Calculations on RuCuAl₂ in P4/mmm (-1% (100) biaxial strain) with PBEsol (remark: without LO-TO splitting) yield a highest optical phonon frequency at Γ of 432 1/cm.
With PET-MAD-S 1.6 (machine-learned potential), we obtain for NaSb in P4/mmm (in the NaBi lattice) (remark: without LO-TO splitting) a highest optical phonon frequency at Γ of 157 1/cm.
Calculations on MgCdAsCl in P3m1 with PET-OMat-S (machine-learned potential) (remark: without LO-TO splitting) yield a highest optical phonon frequency at Γ of 296 1/cm.
Calculations on RuPdGe₂ in P2₁ with MACE-MPA-0 (machine-learned potential) (remark: without LO-TO splitting) yield a highest optical phonon frequency at Γ of 238 1/cm.
Calculations on In₄Sb₃P in P-43m with AM05 (remark: without LO-TO splitting) yield a highest optical phonon frequency at Γ of 270 1/cm.
Calculations on GaAl₃N₄ in P3m1 with PBE (remark: without LO-TO splitting) yield a highest optical phonon frequency at Γ of 794 1/cm.
With MACE-MPA-0 (machine-learned potential), we obtain for Th2PdAu3 in P-6m2 (remark: without LO-TO splitting) a highest optical phonon frequency at Γ of 138 1/cm.
Calculations on RbTlBr₄ in P2₁/c with PBEsol (remark: without LO-TO splitting) yield a highest optical phonon frequency at Γ of 176 1/cm.